According to PBE, YIn2Al2N5 (Cm) (-1% uniaxial strain along [010]) has a conduction-band effective mass of 0.22 mₑ. According to PBE, Pb2HfTiO6 (I4mm) (remark: doubtful) has a conduction-band effective mass of 0.86 mₑ.